Relaxed structures from a DFT study of interstitial Si in Al8SbAs7 (F-43m)

They can include metastable forms and reference structures, such as a clean host or a free molecule. Learned potentials proposed many of the starting structures, and made any amorphous part.

A periodic cell (Al32As28Sb4Si, charge +2), relaxed in DD-RSH-CAM:
65
Lattice="0 11.485 0 -11.485 0 0 0 0 11.485" pbc="T T T"
As -2.836 2.846 0.004
As -11.471 5.735 0.002
As -8.617 8.627 0.009
As -5.727 11.478 0.002
Al -4.277 1.415 1.406
Al -7.37 4.103 1.355
Al -1.409 4.284 1.413
Al -10.05 7.183 1.409
Al -4.118 7.354 1.378
Al -7.177 10.057 1.416
Al -10.01 1.453 1.497
Al -1.457 10.006 1.494
Si -5.745 5.675 2.715
As -11.472 2.865 2.864
As -5.724 2.895 2.857
As -8.574 5.735 2.856
As -2.889 5.721 2.86
As -11.471 8.599 2.863
As -5.737 8.582 2.858
As -8.597 11.478 2.866
As -2.863 11.479 2.862
Al -1.398 1.398 4.297
Al -7.256 1.498 4.265
Al -9.971 4.212 4.261
Al -1.495 7.251 4.258
Al -4.215 9.975 4.255
Al -10.058 10.059 4.299
Al -4.229 4.242 4.433
Al -7.208 7.221 4.409
Sb -11.472 5.738 5.709
As -11.47 11.473 5.737
Sb -5.727 11.481 5.709
As -2.8 2.809 5.773
As -8.604 2.864 5.77
As -5.725 5.734 5.776
As -8.641 8.65 5.762
As -2.861 8.607 5.761
Al -10.05 1.411 7.173
Al -4.244 1.466 7.235
Al -1.46 4.246 7.236
Al -7.172 4.291 7.197
Al -9.993 7.22 7.229
Al -4.284 7.178 7.199
Al -7.217 9.998 7.23
Al -1.413 10.048 7.169
As -11.471 2.858 8.597
As -5.728 2.86 8.613
As -8.602 5.736 8.613
As -2.852 5.739 8.616
As -11.471 8.606 8.594
As -5.725 8.609 8.617
As -8.603 11.473 8.595
As -2.856 11.473 8.596
Al -7.149 1.382 10.013
Al -1.476 1.476 9.97
Al -4.186 4.191 9.977
Al -10.078 4.313 10.015
Al -1.383 7.154 10.02
Al -7.274 7.278 9.98
Al -9.985 9.985 9.97
Al -4.308 10.078 10.023
As -8.692 2.769 11.37
Sb -5.74 5.722 11.446
As -2.781 8.68 11.386
Sb -11.474 11.473 11.458

A periodic cell (Al32As28Sb4Si, charge +1, net moment 1 μB), relaxed in DD-RSH-CAM with forces of up to 0.13 eV/Å left:
65
Lattice="0 11.485 0 -11.485 0 0 0 0 11.485" pbc="T T T"
As -0.032 5.736 0.004
As -8.652 8.616 0.002
As -2.923 8.619 0.005
As -5.794 11.482 0
Al -4.354 1.409 1.418
Al -1.47 4.277 1.39
Al -10.073 7.159 1.409
Al -7.222 10.052 1.43
Al -10.033 1.483 1.488
Al -7.294 4.247 1.483
Al -4.321 7.247 1.482
Al -1.548 10.015 1.471
As -5.807 2.838 2.829
As -2.913 5.711 2.816
As -11.454 8.679 2.803
As -0.074 2.842 2.854
As -8.669 5.739 2.875
As -5.812 8.604 2.877
As -8.653 11.481 2.866
As -2.923 11.477 2.873
Al -1.472 7.341 4.124
Al -7.287 1.483 4.247
Al -10.038 4.19 4.2
Al -4.319 9.989 4.238
Al -1.472 1.393 4.306
Al -4.423 4.257 4.271
Al -7.249 7.173 4.312
Al -10.075 10.075 4.323
Sb -5.788 0.003 5.74
As -2.905 2.849 5.727
As -8.662 2.868 5.738
Sb -11.464 5.743 5.742
As -5.814 5.747 5.737
Si -2.695 5.838 5.652
As -8.669 8.613 5.743
As -0.037 11.479 5.747
As -2.908 8.645 5.77
Al -10.079 1.413 7.169
Al -4.31 1.491 7.249
Al -7.24 4.308 7.173
Al -4.421 7.2 7.236
Al -7.291 10.003 7.236
Al -1.469 10.083 7.204
Al -1.499 4.18 7.318
Al -10.036 7.285 7.292
As -8.658 0.004 8.618
As -2.922 0.008 8.618
As -11.469 2.835 8.648
As -5.809 2.875 8.608
As -8.662 5.744 8.611
As -0.073 8.626 8.644
As -5.807 8.653 8.644
As -2.908 5.755 8.656
Al -1.544 1.484 9.994
Al -4.313 4.229 10.003
Al -7.289 7.235 9.997
Al -10.032 9.995 10
Al -7.223 1.427 10.056
Al -10.077 4.314 10.068
Al -1.472 7.179 10.1
Al -4.354 10.069 10.069
Sb -0.041 0.007 11.476
As -8.657 2.865 11.479
As -2.922 2.854 11.475
Sb -5.795 5.742 11.479

A periodic cell (Al32As28Sb4Si), relaxed in DD-RSH-CAM with forces of up to 0.10 eV/Å left:
65
Lattice="0 11.485 0 -11.485 0 0 0 0 11.485" pbc="T T T"
As -5.693 0.029 0.033
As -2.894 2.9 0.024
As -0.029 5.766 0.005
As -2.893 8.612 0.025
As -8.688 2.914 0.061
As -8.552 8.651 0.1
Al -4.302 1.463 1.477
Al -10.118 1.556 1.549
Al -7.267 4.275 1.521
Al -1.482 4.353 1.453
Al -10.126 7.197 1.46
Al -4.327 7.25 1.489
Al -1.537 9.964 1.546
Al -7.16 10.176 1.506
As -2.9 0.016 2.913
As -8.682 0.062 2.895
As -5.778 2.873 2.896
As -0.09 2.938 2.931
As -8.647 5.781 2.872
As -2.952 5.753 2.868
As -5.77 8.649 2.894
As -0.025 8.632 2.907
Al -1.565 7.243 4.234
Al -7.267 1.49 4.299
Al -1.488 1.454 4.348
Al -10.022 4.269 4.263
Al -4.366 4.318 4.33
Al -7.207 7.193 4.299
Al -4.324 10.027 4.305
Al -10.073 10.076 4.319
Sb -0.101 5.71 5.72
As -8.697 8.568 5.692
As -2.914 8.629 5.735
As -0.031 0.018 5.752
As -8.643 2.884 5.772
As -2.961 2.854 5.761
As -5.79 5.76 5.758
Sb -5.91 11.402 5.867
Al -1.508 10.086 7.147
Al -10.148 1.489 7.184
Al -7.207 4.306 7.201
Al -10.089 7.212 7.201
Al -4.302 7.16 7.171
Al -4.353 1.473 7.253
Al -1.576 4.225 7.252
Al -7.383 9.761 7.389
As -2.905 0.026 8.608
As -8.612 0.128 8.642
As -0.032 2.915 8.639
As -8.678 5.733 8.576
As -2.909 5.737 8.633
As -5.63 8.61 8.645
As -0.163 8.602 8.566
As -5.787 2.885 8.651
Al -9.386 9.196 9.181
Al -7.32 7.33 9.845
Al -1.546 1.54 9.964
Al -4.303 4.273 10.023
Al -10.067 4.338 10.07
Al -1.491 7.165 10.073
Al -4.273 10.077 10.087
Al -7.177 1.499 10.19
Si -9.102 11.094 11.045
Sb -5.853 5.803 11.447
Sb -0.084 0.007 11.481

A periodic cell (Al32As28Sb4Si, charge -1, net moment 1 μB), relaxed in DD-RSH-CAM:
65
Lattice="0 11.485 0 -11.485 0 0 0 0 11.485" pbc="T T T"
Sb -11.477 0.008 0.012
As -8.651 2.922 0.004
As -2.817 2.881 0
As -0.016 5.769 0.011
As -8.615 8.632 0.024
As -2.87 8.609 0.011
Sb -5.761 5.707 0.078
Al -4.096 1.182 1.254
Al -10.132 7.253 1.439
Al -7.166 10.085 1.446
Al -9.978 1.502 1.512
Al -1.411 4.324 1.462
Al -4.255 7.239 1.525
Al -1.484 9.987 1.505
Al -7.331 4.289 1.602
As -6.137 2.019 2.052
As -11.472 2.892 2.89
As -2.82 5.784 2.895
As -8.729 5.872 2.857
As -5.748 8.631 2.89
As -0.026 8.649 2.898
As -8.679 11.435 2.913
As -2.796 11.46 2.924
Si -6.125 3.722 3.636
Al -7.269 1.494 4.232
Al -1.384 1.453 4.34
Al -9.975 4.289 4.261
Al -7.176 7.166 4.316
Al -1.478 7.271 4.281
Al -10.084 10.037 4.342
Al -4.247 9.996 4.27
Al -4.117 4.487 4.553
Sb -5.732 0.048 5.733
As -11.464 0.016 5.777
As -8.631 2.889 5.778
As -2.786 2.87 5.82
Sb -11.477 5.764 5.777
As -8.603 8.629 5.752
As -2.862 8.635 5.783
As -5.721 5.873 5.863
Al -10.054 1.461 7.21
Al -7.156 4.336 7.185
Al -7.233 10.03 7.241
Al -1.416 10.074 7.189
Al -4.241 1.511 7.263
Al -1.464 4.275 7.305
Al -4.306 7.243 7.261
Al -9.971 7.259 7.266
As -8.597 0.049 8.637
As -11.465 2.892 8.643
As -5.744 2.885 8.635
As -8.615 5.742 8.639
As -5.774 8.611 8.63
As 0.001 8.632 8.635
As -2.858 11.482 8.625
As -2.879 5.765 8.658
Al -1.469 1.502 9.985
Al -4.259 4.25 10.033
Al -7.238 7.216 10.043
Al -9.968 10.009 9.997
Al -4.291 9.974 9.989
Al -7.156 1.458 10.115
Al -10.078 4.327 10.075
Al -1.432 7.185 10.075
As -5.706 11.358 11.36

A periodic cell (Al32As28Sb4Si, charge -2), relaxed in DD-RSH-CAM:
65
Lattice="0 11.485 0 -11.485 0 0 0 0 11.485" pbc="T T T"
Sb -11.44 0.047 0.041
As -2.864 8.609 0.001
As -5.718 11.451 0.013
As -2.826 2.865 0.057
As -8.487 2.992 0.145
Sb -5.754 5.731 0.063
Al -10.348 7.37 1.135
Al -4.278 1.377 1.437
Al -7.176 10.087 1.415
Al -9.953 1.589 1.529
Al -1.375 4.306 1.504
Al -4.244 7.226 1.52
Al -1.514 10.037 1.481
Al -7.153 4.47 1.874
As -9.024 5.971 2.465
As -5.721 8.711 2.825
As -8.604 0.01 2.875
As -2.823 0.028 2.894
As -5.649 2.782 2.888
As -2.877 5.703 2.907
As -0.05 8.673 2.857
As -11.332 2.996 2.983
Al -7.594 7.492 3.866
Al -1.467 7.202 4.243
Al -1.288 1.432 4.291
Al -7.2 1.47 4.282
Al -9.587 4.465 4.347
Al -4.212 10.013 4.266
Al -10.061 10.08 4.309
Al -4.194 4.156 4.41
As -7.006 5.354 4.475
Sb -11.41 5.732 5.73
As -2.837 8.606 5.741
As -8.646 8.688 5.748
Sb -5.69 0.002 5.783
As -2.706 2.742 5.775
As -8.593 2.756 5.846
As -11.463 11.46 5.759
Si -5.367 5.325 6.129
Al -4.331 7.2 7.148
Al -10.052 1.382 7.214
Al -1.431 4.24 7.243
Al -9.962 7.224 7.243
Al -1.413 10.037 7.17
Al -4.192 1.485 7.293
Al -7.082 4.146 7.302
Al -7.221 10.018 7.255
As -8.577 5.702 8.61
As -2.905 5.721 8.575
As -11.478 8.613 8.619
As -5.743 8.613 8.628
As -8.582 0.031 8.658
As -11.428 2.871 8.656
As -2.828 11.447 8.651
As -5.701 2.738 8.783
Al -1.466 1.502 10.018
Al -7.235 7.206 10.006
Al -1.504 7.156 9.981
Al -9.999 10.04 9.97
Al -4.233 4.236 10.055
Al -9.985 4.307 10.112
Al -4.312 10.034 10.063
Al -7.187 1.427 10.195
As -0.125 5.72 11.359
As -8.618 8.673 11.425

A periodic cell (Al32As28Sb4Si, charge +1, net moment 1 μB), relaxed in HSE06 with forces of up to 0.14 eV/Å left:
65
Lattice="0 11.485 0 -11.485 0 0 0 0 11.485" pbc="T T T"
As -5.672 -0.001 0.004
As -2.812 2.84 0.004
As -8.565 3.062 0.032
Sb -5.637 5.737 0.006
As -11.48 5.753 0.004
As -2.801 8.651 0.003
Al -1.419 4.321 1.429
Al -7.109 9.978 1.41
Al -4.249 1.422 1.451
Al -9.969 1.653 1.522
Al -10.021 7.102 1.464
Al -4.177 7.256 1.5
Al -1.418 9.969 1.545
Al -7.147 4.337 1.56
As -8.577 0.003 2.818
As -2.81 0.002 2.886
As -5.677 2.871 2.875
As -0.011 2.915 2.911
As -2.832 5.742 2.874
As -8.563 5.761 2.938
As -11.406 8.593 2.887
As -5.689 8.601 2.885
Al -7.182 1.489 4.233
Al -1.403 1.428 4.338
Al -9.945 4.24 4.283
Al -4.264 4.312 4.318
Al -7.123 7.189 4.345
Al -1.451 7.229 4.251
Al -4.21 9.988 4.262
Al -10.008 10.065 4.305
As -11.438 0.002 5.742
As -8.566 2.835 5.749
As -2.833 2.875 5.747
Sb -11.454 5.731 5.739
As -5.694 5.741 5.744
As -8.564 8.644 5.74
As -2.835 8.603 5.739
Sb -5.722 11.476 5.752
Al -7.132 4.3 7.147
Al -1.417 10.062 7.138
Al -10.034 1.434 7.184
Al -4.219 1.489 7.227
Al -1.455 4.251 7.24
Al -9.944 7.226 7.19
Al -4.263 7.16 7.175
Al -7.169 9.954 7.269
As -0.044 8.544 8.538
As -2.825 0.001 8.598
As -11.411 2.901 8.615
As -5.7 2.888 8.598
As -8.567 5.734 8.562
As -2.837 5.734 8.618
As -5.666 8.597 8.635
As -8.587 11.467 8.649
Al -1.448 1.526 9.936
Al -10.003 9.758 9.938
Al -4.188 4.223 9.995
Al -10.025 4.393 10.043
Al -7.148 7.146 9.955
Al -7.113 1.548 10.11
Al -1.432 7.157 10.067
Al -4.247 10.062 10.052
Si -8.733 11.467 11.324
Sb -11.444 0.003 11.458
As -8.553 8.447 11.481

A periodic cell (Al32As28Sb4Si, charge +1, net moment 1 μB), relaxed in DD-RSH-CAM with forces of up to 0.12 eV/Å left:
65
Lattice="0 11.485 0 -11.485 0 0 0 0 11.485" pbc="T T T"
As -2.813 2.841 0.004
As -8.568 3.054 0.033
Sb -5.641 5.738 0.006
As -11.478 5.754 0.003
As -2.801 8.651 0.002
As -5.673 11.483 0.004
Al -1.419 4.322 1.428
Al -7.102 9.975 1.417
Al -4.249 1.423 1.451
Al -9.974 1.651 1.527
Al -10.019 7.107 1.461
Al -4.175 7.255 1.499
Al -1.418 9.97 1.544
Al -7.15 4.335 1.56
As -8.575 0.003 2.815
As -2.81 0.003 2.885
As -5.677 2.871 2.875
As -0.013 2.917 2.913
As -2.832 5.741 2.875
As -8.564 5.763 2.935
As -11.406 8.594 2.886
As -5.685 8.597 2.889
Al -7.183 1.49 4.232
Al -1.452 7.229 4.25
Al -1.403 1.428 4.34
Al -9.944 4.241 4.281
Al -4.264 4.311 4.319
Al -7.124 7.186 4.346
Al -4.209 9.989 4.262
Al -10.007 10.065 4.304
As -11.437 0.002 5.741
As -8.566 2.835 5.748
As -2.834 2.874 5.748
Sb -11.455 5.731 5.739
As -5.694 5.74 5.745
As -8.564 8.643 5.739
As -2.835 8.603 5.739
Sb -5.723 11.475 5.751
Al -7.133 4.3 7.148
Al -1.418 10.062 7.137
Al -10.032 1.432 7.185
Al -4.219 1.489 7.228
Al -1.455 4.249 7.241
Al -9.944 7.225 7.19
Al -4.263 7.16 7.175
Al -7.171 9.953 7.269
As -0.046 8.542 8.535
As -2.825 0.001 8.599
As -11.41 2.899 8.615
As -5.7 2.888 8.597
As -8.568 5.735 8.564
As -2.837 5.734 8.618
As -5.666 8.597 8.634
As -8.585 11.465 8.65
Al -1.448 1.525 9.938
Al -10.009 9.766 9.931
Al -4.19 4.223 9.995
Al -10.025 4.391 10.044
Al -7.151 7.152 9.956
Al -7.113 1.546 10.108
Al -1.433 7.156 10.066
Al -4.247 10.06 10.051
Si -8.718 11.467 11.331
Sb -11.441 0.003 11.457
As -8.554 8.463 11.479

A periodic cell (Al32As28Sb4Si, charge +1, atomic moments summing to 0.4 μB), relaxed in r2SCAN with forces of up to 0.13 eV/Å left:
65
Lattice="0 11.485 0 -11.485 0 0 0 0 11.485" pbc="T T T"
As -2.811 2.844 0.003
As -8.57 3.063 0.033
Sb -5.644 5.738 0.005
As -11.48 5.752 0.002
As -2.801 8.645 0.001
As -5.656 11.482 0.005
Al -1.418 4.322 1.429
Al -7.112 9.982 1.403
Al -4.243 1.425 1.452
Al -9.969 1.648 1.526
Al -10.023 7.104 1.461
Al -4.179 7.255 1.501
Al -1.426 9.963 1.547
Al -7.152 4.334 1.561
As -8.573 0.006 2.829
As -2.809 0.001 2.889
As -5.675 2.872 2.873
As -0.01 2.914 2.91
As -2.832 5.743 2.875
As -8.566 5.762 2.935
As -11.408 8.593 2.886
As -5.693 8.602 2.881
Al -7.18 1.5 4.236
Al -1.455 7.232 4.249
Al -1.402 1.428 4.339
Al -9.946 4.243 4.281
Al -4.263 4.312 4.319
Al -7.123 7.186 4.341
Al -4.212 9.986 4.257
Al -10.01 10.06 4.308
As -11.438 0.001 5.742
As -8.566 2.842 5.748
As -2.834 2.873 5.749
Sb -11.46 5.732 5.741
As -5.693 5.74 5.744
As -8.563 8.638 5.738
As -2.837 8.606 5.738
Sb -5.721 11.48 5.75
Al -1.413 10.058 7.139
Al -10.029 1.432 7.179
Al -4.217 1.491 7.233
Al -1.457 4.244 7.244
Al -7.129 4.3 7.15
Al -9.945 7.227 7.193
Al -4.262 7.16 7.173
Al -7.17 9.953 7.26
As -0.037 8.548 8.544
As -2.821 0 8.599
As -11.409 2.895 8.614
As -5.704 2.882 8.604
As -8.568 5.734 8.561
As -2.837 5.733 8.617
As -5.667 8.599 8.629
As -8.584 11.462 8.638
Al -1.449 1.527 9.938
Al -7.152 7.153 9.95
Al -10.001 9.781 9.937
Al -4.19 4.222 9.992
Al -10.027 4.392 10.041
Al -4.243 10.056 10.049
Al -7.12 1.533 10.114
Al -1.429 7.156 10.063
Si -8.713 11.473 11.353
Sb -11.451 0 11.463
As -8.558 8.45 11.476

A periodic cell (Al32As28Sb4Si, charge +1, atomic moments summing to 0.4 μB), relaxed in r2SCAN with forces of up to 0.16 eV/Å left:
65
Lattice="0 11.485 0 -11.485 0 0 0 0 11.485" pbc="T T T"
As -0.004 5.743 0.029
As -2.847 8.636 0.015
As -5.74 11.478 0.021
Sb -0.005 11.476 0.039
As -2.848 2.842 0.075
As -8.636 8.639 0.075
Al -4.286 1.367 1.46
Al -10.014 1.474 1.546
Al -7.34 4.118 1.481
Al -1.395 4.292 1.471
Al -10.101 7.194 1.46
Al -4.196 7.309 1.542
Al -1.484 9.992 1.546
Al -7.192 10.101 1.471
Si -5.792 5.697 2.677
As -8.622 0.014 2.921
As -5.717 2.801 2.892
As -11.468 2.873 2.921
As -2.813 5.723 2.919
As -8.648 5.765 2.889
As -11.484 8.623 2.923
As -5.76 8.701 2.925
As -2.846 11.483 2.924
Al -7.25 1.48 4.319
Al -9.987 4.236 4.315
Al -1.478 7.253 4.319
Al -4.225 10.02 4.324
Al -1.408 1.423 4.356
Al -4.27 4.274 4.399
Al -7.193 7.231 4.402
Al -10.066 10.071 4.356
As -11.483 0.001 5.795
Sb -5.734 0.008 5.807
As -2.839 2.846 5.799
As -8.6 2.879 5.809
Sb -11.475 5.748 5.795
As -5.738 5.744 5.81
As -8.638 8.646 5.801
As -2.872 8.613 5.811
Al -10.054 1.429 7.22
Al -7.172 4.313 7.241
Al -4.308 7.173 7.239
Al -1.427 10.056 7.225
Al -4.241 1.491 7.295
Al -1.489 4.247 7.288
Al -9.996 7.241 7.292
Al -7.236 9.991 7.293
As -8.617 0 8.65
As -11.483 2.866 8.651
As -5.735 2.874 8.664
As -8.613 5.748 8.664
As -2.878 5.742 8.67
As -5.74 8.601 8.671
As -0.007 8.615 8.66
As -2.868 11.477 8.66
Al -1.486 1.484 10.029
Al -4.195 4.184 10.041
Al -7.299 7.286 10.04
Al -9.998 9.996 10.028
Al -7.164 1.406 10.066
Al -10.079 4.319 10.069
Al -1.428 7.168 10.088
Al -4.314 10.053 10.085
As -8.674 2.809 11.449
Sb -5.749 5.733 11.467
